Calculated properties

1. HfS2 (P-3m1) with V on 11.1% of the Hf sites (1.7×10²¹ cm⁻³), bulk layered crystal, periodic array of neutral dopants, at the undoped r2SCAN+rVV10 lattice, no spin-orbit coupling: LAK on r²SCAN+rVV10 geometries (remark: not checked against measurements; the valence band edge is ill-defined) calculated mean energy of the second-lowest majority-spin impurity band in the gap above the valence band edge 0.82 eV, calculated onset of the second-lowest majority-spin impurity band in the band gap above the VBM 0.73 eV, calculated E_top − E_VBM of the second-lowest majority-spin impurity band in the gap 0.85 eV, electron occupancy of the next-to-lowest majority-spin impurity band in the gap 0.0 %, V character of the second-lowest majority-spin impurity band in the band gap 81 %, projected weight on the vanadium dopant's neighbours of the second-lowest majority-spin impurity band in the band gap 9 %
2. bare (111)-oriented silver surface, ordered monolayer of the sulfonic acid C6H6O3S (R-SO3H → RSO3* + ½ H2, R = phenyl): r²SCAN+rVV10 on rev-vdW-DF2 geometries (remark: not checked against measurements; a small difference, which magnifies errors) reaction energy per additional molecule as coverage goes from 3.47 to 3.97 nm⁻² (negative if favourable) -2.1 eV, reaction energy per additional molecule as coverage goes from 3.97 to 4.63 nm⁻² (negative if favourable) -2.1 eV
3. Ti in P6_3/mmc, hexagonal, freestanding 2.32 nm (0001) film, 10 atomic layers: RPBE on rescaled r²SCAN geometries (remark: not checked against measurements) energy ΔE above the bulk crystalline phase (T = 0 K) 0.171 eV atom⁻¹, effective surface energy γ_eff at 0 K (excess energy per nominal area) 1.79 J/m2
4. C in Fd-3m, cubic, N_i at the 90° Shockley partial, Burgers vector 1/6⟨112⟩, line along ⟨110⟩, glide plane (111), core structure: glide set, with the double-period reconstruction, one defect per 10.1 Å of line: r2SCAN (remark: this method missed its lab check in Si; the core shifts or is rebuilt, so it depends on the defects' spacing) defect–dislocation interaction energy at EF = Eg/2 above the VBM, attraction counted as positive, charge +1 at the core and 0 in bulk 5.60 eV, binding energy to the dislocation in charge state +1 (positive = attractive) 7.59 eV, binding energy to the dislocation in charge state 0 (positive = attractive) 5.46 eV, binding energy to the dislocation in charge state -1 (positive = attractive) 6.31 eV
5. ZrB2 in P6/mmm, hexagonal, rhodium impurity atoms dissolved, rich limits set by the pure elements or spontaneous vacancies, ignoring other compounds: r2SCAN (remark: this method missed its lab check; may not be converged with the cell's size; this route is in doubt) activation energy for Zr-vacancy-mediated diffusion at equilibrium under Zr-rich conditions, referenced to the most stable site 11.68 eV, equilibrium Ea for Zr-vacancy-assisted diffusion from the ground-state site, B-rich 6.23 eV
6. a regular Si-N bond near the interface of nitrided SiO2 on the polar faces of 4H-SiC, 0.3 Å into the amorphous SiO2 from interface 1, the Si face, (0001), of 4H-SiC against nitrided SiO2, total charge 0, reaction: among the atoms of Si-N + HCl, a step that breaks Si-C and Cl-H and forms Si-Cl, Si-C and N-H: r2SCAN (remark: one path at one site in one model; a more direct path may be much lower; more than one step, with one saddle converged; not checked against measurements) reverse reaction barrier 1.92 eV
7. amorphous TiO2 network, reaction Ti-O + HCl → Ti-Cl + H-O of one molecule with one Ti-O bond, at one 2.02 Å bond picked as typical, with the attacked Ti bonded to 6 O, and the leaving O to 3 Ti at angles of 101° and 138° to the bond, before the molecule comes: r²SCAN+rVV10 (remark: a learned potential made the glass) Bader charge on Ti at the site of attack 2.34 e, Bader charge q(O) of the leaving atom -1.18 e
8. the reaction Al(CH3)2Cl* → Al(CH3)2* + Cl* on Al/Co-terminated CoAl(110) precovered with 3.3 PF3 per nm², 0.91 nm² cell: optB88-vdW//rev-vdW-DF2 (remark: the same calculation in rev-vdW-DF2 missed its lab check on clean surfaces' barriers; the saddle is mainly another motion than the bond's breaking; the clean surface's value is doubtful) ETS(covered) − ETS(clean), both relative to the gas phase 0.35 eV
9. NbAl3 in I4/mmm, tetragonal, D022 structure, in biaxial tension in (001), equal strains in the plane, free along its normal: r2SCAN biaxial elastic modulus M at small strain 349 GPa
10. SiGe (F-43m) at a substitutional Cd doping level of 7.3×10²⁰ cm⁻³ (Ge-site dopant fraction x = 3.12%), ordered alloy, periodic array of neutral dopants, at the undoped r2SCAN lattice, no spin-orbit coupling: r2SCAN (remark: not checked against measurements) distance of EF below the VB edge (undoped host, equal number of holes, jellium countercharge) 0.447 eV
11. HF2⁻ attack on Si(OH)3-OH in aqueous solution with Si–O bond cleavage, 2 further explicit waters, etchant at 1 mol/L, associative path: r²SCAN-D4/SMD//B3LYP-D4 (remark: this method missed its lab check) ΔG‡ at 25 °C (maximum rise in G from the reactants or any prior minimum) 46.7 kJ mol⁻¹, log₁₀(k_TST/s⁻¹) per bond (25 °C, [etchant] = 1 M) 4.6
12. AlN, beryllium on the aluminum site next to magnesium on the aluminum site, in its lowest form at each charge: HSE06 (remark: not checked against measurements) lowest eigenvalue of the elastic dipole tensor in charge state 0 (positive for lattice expansion) 2.3 eV, intermediate principal elastic dipole component, charge 0 (sign convention: positive = expansive) 5.3 eV, maximum eigenvalue of the elastic dipole tensor Pij for q = 0 (positive = expansive) 7.2 eV
13. AlP in F-43m, cubic, in shear on (111) along [-1-12], other stresses relaxed: r2SCAN E_strain at shear strain γ = 21% 140.3 meV atom⁻¹, E_strain at shear strain γ = 24.5% 194.2 meV atom⁻¹
14. ScAl in Pm-3m, cubic, unsupported Ø 1.36 nm nanowire with [110] axial orientation, made, 36 atoms per repeat, as Al18Sc18: PBEsol on rescaled r²SCAN geometries (remark: functionals differ widely on its moments) Fermi-level DOS per atom 0.598 states/(eV atom)
15. interstitial H atom beneath the NiAl(100) surface with Al termination, the most weakly bound atom of an adsorbed layer of 10.6 H atoms/nm² (7 per cell), with the others left on the surface, most stable site 2.15 to 4.3 Å deep: r²SCAN+rVV10 on rescaled rev-vdW-DF2 geometries (remark: the same calculation in rev-vdW-DF2 missed its lab check on pure metals) ΔE relative to on-surface H 0.89 eV
16. amorphous In-Ga-Zn oxide (In:Ga:Zn = 1:1:4), O atom (bonded to 2 Ga and 1 Zn; 2.81 Å from the defect) at an O vacancy holding one H (charge +1; as H on metal; the missing O was bonded to 1 Ga and 2 Zn; nearest metals Ga at 1.8 Å, Zn at 2.1 Å, Zn at 2.8 Å, Zn at 3.2 Å and Zn at 3.3 Å): r2SCAN (remark: such values missed their lab check; a learned potential made the glass) ¹⁷O NMR quadrupolar coupling parameter C_Q 4.29 MHz, quadrupolar asymmetry 0.45
17. protolysis VOCl3 + (CH3)2NNH2 → VO(CH3N(CH3)NH)Cl2 + HCl (gas phase): PBE0-D3(BJ)//ωB97X-D3(BJ) (remark: the same calculation in ωB97M-V missed its lab check on transition metals' reaction enthalpies) ΔH_rxn at 298 K -33.7 kJ mol⁻¹
18. O vacancy near the o-HfO2(100)/a-SiO2 interface, 5.7 Å into the orthorhombic HfO2 from interface 2, at a site bonded to 3 Hf: HSE06 (remark: one site in one model; a nearby site is lower; a lower state of another sort isn't counted; this method missed its lab check) vertical level for charge +2 → +1 above the VBM of orthorhombic HfO2 4.94 eV, relaxation energy after the vertical transition from charge +2 to +1 1.26 eV, vertical level for charge +1 → +2 above the VBM of orthorhombic HfO2 2.42 eV, relaxation energy after the vertical transition from charge +1 to +2 1.26 eV, 1D configuration coordinate offset ΔQ, charge states +2/+1 4.4 amu^½ Å
19. TaBr5* + Al* → TaBr4* + AlBr* step on Al-terminated Al3Ta(110) bearing an Al precoverage of 17.2 atoms per nm², 1.4 nm² cell: RPBE//rev-vdW-DF2 (remark: the saddle has no imaginary mode on a rigid slab) Ea relative to separately adsorbed reactants 0.38 eV
20. N_O in amorphous In-Zn oxide (In:Zn = 1:5), at an O site originally bonded to Zn at 2.08 Å, Zn at 2.08 Å, In at 2.20 Å, In at 2.31 Å: HISS (remark: a learned potential made the glass; not checked against measurements, and a related check on crystals missed; a single hole may be bound too weakly; one site in one model; includes a lasting rearrangement of the glass) (+1/0) CTL below the CBM 0.77 eV, (+1/0) CTL above the VBM 2.18 eV
21. TaC in Fm-3m, cubic, vacancy-mediated migration of scandium, on Ta's site, paired with a vacancy of Ta: r2SCAN (remark: this method missed its lab check; a saddle isn't fully relaxed) Q at fixed vacancy concentration 5.67 eV
22. amorphous In-Ga-Zn-O (In:Ga:Zn = 10:1:1), Zn atom (bonded to 4 O; 3.68 Å from the defect) at an O vacancy (charge 0; the missing O was bonded to 3 In and 1 Zn; nearest metals In at 2.1 Å, In at 2.1 Å, Zn at 2.6 Å, In at 2.9 Å and Zn at 3.7 Å): LAK on r²SCAN geometries (remark: such values missed their lab check; a learned potential made the glass) zinc-67 quadrupolar coupling C_Q 22.6 MHz
23. amorphous In-Ga-Zn-O (In:Ga:Zn = 1:4:1), O atom (neighbours Ga at 1.86 Å (which has 4 O), Ga at 1.91 Å (5 O), In at 2.17 Å (5 O)), defect-free, quenched sample 3: HSE06 ΔSCF on r²SCAN geometries (remark: not checked against measurements; a learned potential made the glass) O 1s chemical shift in binding energy, referenced to the average of all O sites in the defect-free film -0.37 eV
24. Mo in Im-3m, cleavage through a sheet of Ir on Mo sites in the (100) plane, 2.52 Ir per nm² or 1 per 4 primitive cells of the plane, neutral cell, cut between atomic planes 1.58 Å apart: r2SCAN (remark: r2SCAN probably overstates the clean faces' magnetism) largest site magnetic moment with the two halves pulled rigidly apart by 2.2 Å 0.62 Bohr magnetons, largest site magnetic moment with the two halves moved rigidly far apart 0.58 Bohr magnetons